Calculated properties

intermediate in the aqueous cleavage of the Ge-F bond of [GeF5-F]²⁻ by OH⁻, 3 further explicit waters, etchant at 1 mol/L, dissociative path; at this point: with the bond broken and nothing in its place by B3LYP-D4/C-PCM (remark: continuum solvation is poor at so high a charge) → internuclear distance of the scissile Ge–F bond to the leaving group 4.551 Å
second transition state in the aqueous cleavage of the Ge-F bond of [GeF4-F]⁻ by acid hydrolysis with H3O⁺, 3 further explicit waters, etchant at 1 mol/L, associative path; at this point: Ge-F breaks and 2 H transfers by B3LYP-D4/C-PCM → internuclear distance of the scissile Ge–F bond to the leaving group 2.673 Å, magnitude of the imaginary frequency ν‡ 64 cm⁻¹